First-principles data

r²SCAN + Boltzmann transport predicts that a (110)-oriented bcc Mo surface annealed after dosing with 3.6 Cl atoms per nm² at random positions (configurational average (2 samples), supercell area A = 112 Å²) (remark: this method missed its lab check) has a diffuseness 1 - p of electron scattering (share of drift momentum lost, 0 if specular) of 0.523, an added resistivity times thickness per surface of a thick film (averaged over current directions) of 5.51 μΩ cm nm, an added resistivity times thickness per surface of a thick film (current along [001]) of 6.03 μΩ cm nm and an added resistivity times thickness per surface of a thick film (current along [1-10]) of 5.00 μΩ cm nm.

LAK + Boltzmann transport predicts that hcp Ru(10-10) with a flat, clean surface (cleaved so that the top layer lies 0.78 Å above the next layer, surface cell of 92 Å²) (remark: the same calculation in r2SCAN missed its lab check) has a diffuseness 1 - p of electron scattering (share of drift momentum lost, 0 if specular) of 0.458, an added resistivity times thickness per surface of a thick film (averaged over current directions) of 3.10 μΩ cm nm, an added resistivity times thickness per surface of a thick film (current along [1-210]) of 3.39 μΩ cm nm, an added resistivity times thickness per surface of a thick film (current along [0001]) of 2.79 μΩ cm nm, a diffuseness 1 - p of electron scattering (share of drift momentum lost, 0 if specular) (before relaxation) of 0.389 and an added resistivity times thickness per surface of a thick film (if it were fully diffuse) of 6.76 μΩ cm nm.

r²SCAN + Boltzmann transport predicts that the rough fcc Cu(100) surface with 0.25 monolayer of self-adatoms randomly distributed over lattice sites (configurational average (2 samples), supercell area A = 102 Å²) (remark: this method missed its lab check) has a diffuseness 1 - p of electron scattering (share of drift momentum lost, 0 if specular) of 0.389 and an added resistivity times thickness per surface of a thick film of 4.44 μΩ cm nm.

LAK + Boltzmann transport gives MnP-type PdSi(010) capped with a thin melt-quenched Al2O3 layer (51×10¹⁴ atoms/cm² in the layer, 2-sample average, 137 Å² lateral cell) (remark: the same calculation in r2SCAN missed its lab check on pure metals; a learned potential made the layer) a diffuseness 1 - p of electron scattering (share of drift momentum lost, 0 if specular) of 0.860, an added resistivity times thickness per surface of a thick film (averaged over current directions) of 19.48 μΩ cm nm, an added resistivity times thickness per surface of a thick film (current along [100]) of 14.57 μΩ cm nm and an added resistivity times thickness per surface of a thick film (current along [001]) of 24.39 μΩ cm nm.

r²SCAN + Boltzmann transport predicts that body-centered cubic W(110) covered by a thin melt-quenched TiN overlayer (44×10¹⁴ atoms/cm² in the layer, 2-sample average, 114 Å² lateral cell) (remark: this method missed its lab check; a learned potential made the layer; so thin a layer can crystallize, which makes the result depend on the cell) has a diffuseness 1 - p of electron scattering (share of drift momentum lost, 0 if specular) of 0.646, an added resistivity times thickness per surface of a thick film (averaged over current directions) of 9.39 μΩ cm nm, an added resistivity times thickness per surface of a thick film (current along [001]) of 12.16 μΩ cm nm and an added resistivity times thickness per surface of a thick film (current along [1-10]) of 6.63 μΩ cm nm.

LAK + Boltzmann transport gives Cl-adsorbed bcc W(100), 1 Cl atom per simulation cell (surface cell area 161 Å²) (remark: the same calculation in r2SCAN missed its lab check; the bare face reconstructs in this cell) a diffuseness 1 - p of electron scattering (share of drift momentum lost, 0 if specular) of 0.484, an added resistivity times thickness per surface of a thick film of 11.10 μΩ cm nm, a diffuse-scattering cross-section per defect of 19.7 Å² and a rise in resistivity times thickness over the clean surface's, scaled to one defect per nm² of 4.51 μΩ cm nm.

PBEsol + Boltzmann transport gives fcc Al(111) under a thin melt-quenched Ta layer (layer of 29 atoms per nm², mean of 2 samples, 111 Å² surface cell) (remark: the same calculation in r2SCAN missed its lab check; a learned potential made the layer; so thin a layer can crystallize, which makes the result depend on the cell) a diffuseness 1 - p of electron scattering (share of drift momentum lost, 0 if specular) of 0.963 and an added resistivity times thickness per surface of a thick film of 8.60 μΩ cm nm.

r²SCAN + Boltzmann transport gives MnP-type NiSi(010) under a thin melt-quenched Ru layer (layer of 30 atoms per nm², mean of 2 samples, 114 Å² surface cell) (remark: this method missed its lab check on pure metals; a learned potential made the layer; so thin a layer can crystallize, which makes the result depend on the cell) a diffuseness 1 - p of electron scattering (share of drift momentum lost, 0 if specular) of 0.833, an added resistivity times thickness per surface of a thick film (averaged over current directions) of 18.06 μΩ cm nm, an added resistivity times thickness per surface of a thick film (current along [100]) of 13.87 μΩ cm nm and an added resistivity times thickness per surface of a thick film (current along [001]) of 22.24 μΩ cm nm.

LAK + Boltzmann transport predicts that C54 TiSi2(001) with one adsorbed Cl atom per cell (157 Å² surface cell, with a the shortest axis and c the longest) (remark: the same calculation in r2SCAN missed its lab check on pure metals; the bare face reconstructs in this cell) has a diffuseness 1 - p of electron scattering (share of drift momentum lost, 0 if specular) of 0.479, an added resistivity times thickness per surface of a thick film (averaged over current directions) of 7.84 μΩ cm nm, an added resistivity times thickness per surface of a thick film (current along [100]) of 7.76 μΩ cm nm, an added resistivity times thickness per surface of a thick film (current along [010]) of 7.93 μΩ cm nm, a diffuse-scattering cross-section per defect of 33.3 Å² and a rise in resistivity times thickness over the clean surface's, scaled to one defect per nm² of 5.44 μΩ cm nm.

LAK + Boltzmann transport gives single Ti adsorbate per surface cell on the (110) surface of CsCl-type NiAl (surface cell area 93 Å²) (remark: the same calculation in r2SCAN missed its lab check on pure metals) a diffuseness 1 - p of electron scattering (share of drift momentum lost, 0 if specular) of 0.549, an added resistivity times thickness per surface of a thick film (averaged over current directions) of 7.64 μΩ cm nm, an added resistivity times thickness per surface of a thick film (current along [001]) of 5.69 μΩ cm nm, an added resistivity times thickness per surface of a thick film (current along [1-10]) of 9.60 μΩ cm nm, a diffuse-scattering cross-section per defect of 30.0 Å² and a rise in resistivity times thickness over the clean surface's, scaled to one defect per nm² of 4.17 μΩ cm nm.

LAK + Boltzmann transport gives fcc Rh(100) with a flat, clean surface (primitive surface cell) (remark: the same calculation in r2SCAN missed its lab check) a diffuseness 1 - p of electron scattering (share of drift momentum lost, 0 if specular) of 0.456, an added resistivity times thickness per surface of a thick film of 3.01 μΩ cm nm, a diffuseness 1 - p of electron scattering (share of drift momentum lost, 0 if specular) (before relaxation) of 0.468 and an added resistivity times thickness per surface of a thick film (if it were fully diffuse) of 6.60 μΩ cm nm.

r²SCAN + Boltzmann transport predicts that pristine (110) surface of CsCl-type RhAl (surface cell area 100 Å²) (remark: this method missed its lab check on pure metals) has a diffuseness 1 - p of electron scattering (share of drift momentum lost, 0 if specular) of 0.102, an added resistivity times thickness per surface of a thick film (averaged over current directions) of 2.90 μΩ cm nm, an added resistivity times thickness per surface of a thick film (current along [001]) of 1.69 μΩ cm nm, an added resistivity times thickness per surface of a thick film (current along [1-10]) of 4.17 μΩ cm nm, a diffuseness 1 - p of electron scattering (share of drift momentum lost, 0 if specular) (before relaxation) of 0.098 and an added resistivity times thickness per surface of a thick film (if it were fully diffuse) of 28.30 μΩ cm nm.

r²SCAN + Boltzmann transport gives Rh-terminated Pnma Rh2Si(001) with a flat, clean surface (terminated with the top layer 0.66 Å above the next ((Si)) layer, (1×1) surface cell) (remark: this method missed its lab check on pure metals) a diffuseness 1 - p of electron scattering (share of drift momentum lost, 0 if specular) of 0.279, an added resistivity times thickness per surface of a thick film (averaged over current directions) of 8.06 μΩ cm nm, an added resistivity times thickness per surface of a thick film (current along [010]) of 8.14 μΩ cm nm, an added resistivity times thickness per surface of a thick film (current along [100]) of 7.98 μΩ cm nm, a diffuseness 1 - p of electron scattering (share of drift momentum lost, 0 if specular) (before relaxation) of 0.280 and an added resistivity times thickness per surface of a thick film (if it were fully diffuse) of 28.91 μΩ cm nm.

LAK + Boltzmann transport predicts that the (111) surface of Al3Lu in the L1_2 structure after adsorption of one C atom per simulation cell (surface cell area 120 Å²) (remark: the same calculation in r2SCAN missed its lab check on pure metals) has a diffuseness 1 - p of electron scattering (share of drift momentum lost, 0 if specular) of 0.593, an added resistivity times thickness per surface of a thick film of 13.11 μΩ cm nm, a diffuse-scattering cross-section per defect of -6.0 Å² and a rise in resistivity times thickness over the clean surface's, scaled to one defect per nm² of -1.33 μΩ cm nm.

r²SCAN + Boltzmann transport gives single Cl adsorbate per surface cell on the (110) surface of CsCl-type RuSi (surface cell area 96 Å²) (remark: this method missed its lab check on pure metals; a wider cell would probably scatter more) a diffuseness 1 - p of electron scattering (share of drift momentum lost, 0 if specular) of 0.310, an added resistivity times thickness per surface of a thick film (averaged over current directions) of 10.16 μΩ cm nm, an added resistivity times thickness per surface of a thick film (current along [001]) of 5.53 μΩ cm nm, an added resistivity times thickness per surface of a thick film (current along [1-10]) of 14.99 μΩ cm nm, a diffuse-scattering cross-section per defect of 3.4 Å² and a rise in resistivity times thickness over the clean surface's, scaled to one defect per nm² of 1.12 μΩ cm nm.

PBEsol + Boltzmann transport gives Al-terminated C2/m CuAl(001) with a flat, clean surface (cut with its top layer 0.22 Å above the next (Al) layer, termination variant 1, 146 Å² surface cell, cell with β = 125°) (remark: the same calculation in r2SCAN missed its lab check on pure metals; the bare face reconstructs in this cell) a diffuseness 1 - p of electron scattering (share of drift momentum lost, 0 if specular) of 0.559, an added resistivity times thickness per surface of a thick film (averaged over current directions) of 12.96 μΩ cm nm, an added resistivity times thickness per surface of a thick film (current along [010]) of 9.19 μΩ cm nm, an added resistivity times thickness per surface of a thick film (current along [100]) of 16.70 μΩ cm nm, a diffuseness 1 - p of electron scattering (share of drift momentum lost, 0 if specular) (before relaxation) of 0.454 and an added resistivity times thickness per surface of a thick film (if it were fully diffuse) of 23.19 μΩ cm nm.

LAK + Boltzmann transport predicts that clean Si-terminated PdSi(001) surface (MnP-type structure) (terminated with the top layer 0.73 Å above the next ((Pd)) layer, (1×1) surface cell) (remark: the same calculation in r2SCAN missed its lab check on pure metals) has a diffuseness 1 - p of electron scattering (share of drift momentum lost, 0 if specular) of 0.205, an added resistivity times thickness per surface of a thick film (averaged over current directions) of 4.08 μΩ cm nm, an added resistivity times thickness per surface of a thick film (current along [010]) of 7.01 μΩ cm nm, an added resistivity times thickness per surface of a thick film (current along [100]) of 1.16 μΩ cm nm, a diffuseness 1 - p of electron scattering (share of drift momentum lost, 0 if specular) (before relaxation) of 0.206 and an added resistivity times thickness per surface of a thick film (if it were fully diffuse) of 19.91 μΩ cm nm.

r²SCAN + Boltzmann transport gives P63/mmc Al3Ir(11-20) with a flat, clean surface ((1×1) surface cell) (remark: this method missed its lab check on pure metals) a diffuseness 1 - p of electron scattering (share of drift momentum lost, 0 if specular) of 0.152, an added resistivity times thickness per surface of a thick film (averaged over current directions) of 7.20 μΩ cm nm, an added resistivity times thickness per surface of a thick film (current along [1-100]) of 13.66 μΩ cm nm, an added resistivity times thickness per surface of a thick film (current along [0001]) of 0.87 μΩ cm nm, a diffuseness 1 - p of electron scattering (share of drift momentum lost, 0 if specular) (before relaxation) of 0.317 and an added resistivity times thickness per surface of a thick film (if it were fully diffuse) of 47.41 μΩ cm nm.

LAK + Boltzmann transport predicts that Cu-terminated θ-CuAl2(001) with a flat, clean surface (primitive surface cell) (remark: the same calculation in r2SCAN missed its lab check on pure metals) has a diffuseness 1 - p of electron scattering (share of drift momentum lost, 0 if specular) of 0.191, an added resistivity times thickness per surface of a thick film of 3.85 μΩ cm nm, a diffuseness 1 - p of electron scattering (share of drift momentum lost, 0 if specular) (before relaxation) of 0.185 and an added resistivity times thickness per surface of a thick film (if it were fully diffuse) of 20.23 μΩ cm nm.

PBEsol + Boltzmann transport predicts that a single fluorine atom per cell adsorbed on the (110) face of fluorite-phase CoSi2 (surface cell area 120 Å²) (remark: the same calculation in r2SCAN missed its lab check on pure metals; the bare face reconstructs in this cell) has a diffuseness 1 - p of electron scattering (share of drift momentum lost, 0 if specular) of 0.583, an added resistivity times thickness per surface of a thick film (averaged over current directions) of 9.89 μΩ cm nm, an added resistivity times thickness per surface of a thick film (current along [1-10]) of 8.72 μΩ cm nm, an added resistivity times thickness per surface of a thick film (current along [001]) of 11.07 μΩ cm nm, a diffuse-scattering cross-section per defect of 33.6 Å² and a rise in resistivity times thickness over the clean surface's, scaled to one defect per nm² of 5.70 μΩ cm nm.

r²SCAN + Boltzmann transport gives Si-terminated MnP-type PtSi(001) with a flat, clean surface (cut with its top layer 0.66 Å above the next (Pt) layer, primitive surface cell) (remark: this method missed its lab check on pure metals) a diffuseness 1 - p of electron scattering (share of drift momentum lost, 0 if specular) of 0.077, an added resistivity times thickness per surface of a thick film (averaged over current directions) of 1.92 μΩ cm nm, an added resistivity times thickness per surface of a thick film (current along [010]) of 3.55 μΩ cm nm, an added resistivity times thickness per surface of a thick film (current along [100]) of 0.29 μΩ cm nm, a diffuseness 1 - p of electron scattering (share of drift momentum lost, 0 if specular) (before relaxation) of 0.095 and an added resistivity times thickness per surface of a thick film (if it were fully diffuse) of 24.80 μΩ cm nm.

PBEsol + Boltzmann transport gives D513 Ni2Al3(11-20) roughened by a half-monolayer strip of its own atoms between two straight steps (steps about 13.9 Å apart, 135 Å² surface cell) (remark: the same calculation in r2SCAN missed its lab check on pure metals) a diffuseness 1 - p of electron scattering (share of drift momentum lost, 0 if specular) of 0.396, an added resistivity times thickness per surface of a thick film (averaged over current directions) of 11.00 μΩ cm nm, an added resistivity times thickness per surface of a thick film (current along [0001], parallel to the steps) of 7.93 μΩ cm nm and an added resistivity times thickness per surface of a thick film (current along [1-100], across the steps) of 14.09 μΩ cm nm.

r²SCAN + Boltzmann transport gives single Al adsorbate per surface cell on the (110) surface of CsCl-type IrAl (surface cell area 101 Å²) (remark: this method missed its lab check on pure metals; a wider cell would probably scatter more) a diffuseness 1 - p of electron scattering (share of drift momentum lost, 0 if specular) of 0.300, an added resistivity times thickness per surface of a thick film (averaged over current directions) of 13.04 μΩ cm nm, an added resistivity times thickness per surface of a thick film (current along [001]) of 7.18 μΩ cm nm, an added resistivity times thickness per surface of a thick film (current along [1-10]) of 18.72 μΩ cm nm, a diffuse-scattering cross-section per defect of 5.3 Å² and a rise in resistivity times thickness over the clean surface's, scaled to one defect per nm² of 2.28 μΩ cm nm.

r²SCAN + Boltzmann transport predicts that hcp Ru(11-20) under a thin melt-quenched Ta layer (layer of 26 atoms per nm², mean of 2 samples, 80 Å² surface cell) (remark: this method missed its lab check; a learned potential made the layer; so thin a layer can crystallize, which makes the result depend on the cell) has a diffuseness 1 - p of electron scattering (share of drift momentum lost, 0 if specular) of 0.521, an added resistivity times thickness per surface of a thick film (averaged over current directions) of 4.01 μΩ cm nm, an added resistivity times thickness per surface of a thick film (current along [0001]) of 2.57 μΩ cm nm and an added resistivity times thickness per surface of a thick film (current along [1-100]) of 5.45 μΩ cm nm.